DFT results

Within rev-vdW-DF2, the elementary step RhCl(PF<sub>3</sub>)* + * → RhCl* + PF<sub>3</sub>* on Rh(100) (remark: an earlier saddle may be higher) is found to have a rhodium-fluorine distance in the activated complex (bond being broken) of 2.54 Å, an absolute value of the transition-state imaginary frequency, frozen slab of 16 cm⁻¹, a net charge on the adsorbate at the saddle point (Bader partitioning) of -0.27 e and a ZPE difference between transition state and initial state of -0.03 eV.
Within r2SCAN with half a core hole, an O atom (neighbours Zn at 2.00 Å (which has 4 O), In at 2.05 Å (5 O), In at 2.14 Å (5 O), Zn at 2.18 Å (4 O)) in low-density non-crystalline InGaZnO<sub>4</sub> (mass density 5.24 g/cm³) (defect-free, quenched sample 8, 1 eV broadening, energy scale calibrated to ZnO's measured peak) (remark: such values missed their lab check; a learned potential made the glass) is found to have an oxygen K-edge XAS onset (0.25 Mb cross-section threshold) of 531.76 eV, a spectral centroid E<sub>c</sub> of the oxygen K-edge absorption in the range 528 to 548 eV of 538.61 eV, an energy of the 1st of 3 peaks in the oxygen K-edge X-ray absorption spectrum of 533.9 eV, a hν at the 2nd of 3 O K-edge absorption maxima of 538.1 eV and an E<sub>peak</sub> (O K-edge absorption, peak 3 of 3) of 542.9 eV.